4-atom Mo cluster on α-cristobalite SiO2(101) at 4.9 F nm⁻², lowest-energy structure found, unreacted with the surface; rev-vdW-DF2 (remark: the same calculation in r2SCAN+rVV10 missed its lab check; rests on an intact structure that is metastable against reacting with the surface; the program warned about an electronic state; a cluster reacted with the surface in this method; the flat form isn't level); energy to detach one atom as an isolated adatom 4.94 eV
a 5-atom Rh cluster on a free monolayer of MoS2, with one top S in 16 missing, lowest form found, unreacted with the surface; r2SCAN+rVV10 (remark: this method missed its lab check; each separated part has a vacancy of its own; rests on an intact structure that is metastable against reacting with the surface); energy to detach one atom as an isolated adatom -0.90 eV
Pd cluster with 5 atoms on Ru(0001), lowest-energy structure found, unreacted with the surface; r2SCAN+rVV10 (remark: this method missed its lab check; a larger cell may hold a lower, longer shape); energy to detach one atom as an isolated adatom 0.53 eV
cluster of 5 Cu atoms on the bare ZrN(100) surface, lowest-energy structure found, unreacted with the surface; RPBE (remark: the same calculation in r2SCAN+rVV10 missed its lab check; the program warned about an electronic state; the flat form isn't level); energy to detach one atom as an isolated adatom 0.69 eV
a 6-atom Pt cluster on Ag(111), lowest form found, unreacted with the surface; DFT-PBEsol (remark: the same calculation in r2SCAN+rVV10 missed its lab check; a larger cell may hold a lower, longer shape; rests on an intact structure that is metastable against reacting with the surface); energy to detach one atom as an isolated adatom 1.81 eV
supported Mo_6 cluster on a graphene sheet, lowest-energy structure found, unreacted with the surface; DFT-PBEsol (remark: the same calculation in r2SCAN+rVV10 missed its lab check; the program warned about an electronic state); energy to detach one atom as an isolated adatom 5.06 eV
3-atom manganese nucleus on the surface of monolayer WS2, lowest-energy structure found, unreacted with the surface; r2SCAN+rVV10 (remark: this method missed its lab check; rests on an intact structure that is metastable against reacting with the surface); energy to detach one atom as an isolated adatom 1.42 eV
a 6-atom Ta cluster on bare TiC(100), lowest form found, unreacted with the surface; RPBE (remark: the same calculation in r2SCAN+rVV10 missed its lab check; a larger cell may hold a lower, longer shape; rests on an intact structure that is metastable against reacting with the surface); energy to detach one atom as an isolated adatom 1.80 eV
a 3-atom Ti cluster on bare β-Mo2N(001), lowest form found, unreacted with the surface; r2SCAN+rVV10 (remark: this method missed its lab check; rests on an intact structure that is metastable against reacting with the surface; the slab's magnetism may be an artefact); energy to detach one atom as an isolated adatom 0.91 eV
a 3-atom Ru cluster on bare α-MoO3(010), lowest form found, unreacted with the surface; DFT-PBEsol (remark: the same calculation in r2SCAN+rVV10 missed its lab check; may include a change of the surface itself; an atom lies within the surface); energy to detach one atom as an isolated adatom 0.93 eV
5-atom W cluster on CH3-terminated Si(111), with one CH3 per top-layer Si atom, lowest-energy structure found, unreacted with the surface; r2SCAN+rVV10 (remark: this method missed its lab check; rests on an intact structure that is metastable against reacting with the surface; the program warned about an electronic state); energy to detach one atom as an isolated adatom 5.98 eV
a 4-atom Co cluster on monolayer 1T-HfS2, lowest form found, unreacted with the surface; r2SCAN+rVV10 (remark: this method missed its lab check; rests on an intact structure that is metastable against reacting with the surface; the flat form isn't level); energy to detach one atom as an isolated adatom 0.16 eV; energy to split into adsorbed clusters of 2 and 2 atoms 0.58 eV
cluster of 6 Ag atoms on the bare InP(110) surface, lowest-energy structure found, unreacted with the surface; r2SCAN+rVV10 (remark: this method missed its lab check; may include a change of the surface itself; a larger cell may hold a lower, longer shape; rests on an intact structure that is metastable against reacting with the surface); energy to detach one atom as an isolated adatom 0.55 eV
a 5-atom Al cluster on θ-TaN(0001), with a full layer of NH in the places of the next N, lowest form found, unreacted with the surface; DFT-PBEsol (remark: the same calculation in r2SCAN+rVV10 missed its lab check; rests on an intact structure that is metastable against reacting with the surface; an idealized termination); energy to detach one atom as an isolated adatom -0.36 eV
a 5-atom Mo cluster on bare Si0.5Ge0.5(100), with buckled dimers (p(2×2)), lowest form found, unreacted with the surface; r2SCAN+rVV10 (remark: this method missed its lab check; may include a change of the surface itself; an atom lies within the surface; a much lower form may have been missed; rests on an intact structure that is metastable against reacting with the surface); energy to detach one atom as an isolated adatom 0.64 eV
Bi cluster with 5 atoms on W(110), lowest-energy structure found, unreacted with the surface; r2SCAN+rVV10 (remark: this method missed its lab check; a larger cell may hold a lower, longer shape); energy to detach one atom as an isolated adatom 0.05 eV